Computed values

At the PET-OMAD-S (machine-learned potential) level, Pt<sub>8</sub>GeSi<sub>3</sub> [No. 10] (-0.5% biaxial strain parallel to (001)) shows an energy relative to the unstrained cell of 0.697 meV/atom and a mean in-plane stress, positive in tension of -1.464 GPa.
According to PET-OMat-S (machine-learned potential), HfZr<sub>3</sub>CN<sub>3</sub> [No. 38] ([001] axis strained uniaxially by -3.6%) has an energy relative to the unstrained cell of 25.35 meV/atom and a uniaxial stress, positive in tension of -19.83 GPa.
At the PW91 level, antifluorite Na<sub>2</sub>Te ([111] axis strained uniaxially by +2.4%) shows an energy relative to the unstrained cell of 1.490 meV/atom and a uniaxial stress, positive in tension of 0.682 GPa.
At the rigid-ion Morse (force field) level, MnZn<sub>5</sub>O<sub>6</sub> [No. 156] (uniaxial ε_[11-20] = +3%, ε<sub>⊥</sub> = 0) shows an energy relative to the unstrained cell of 6.172 meV/atom and a uniaxial stress, positive in tension of 5.387 GPa.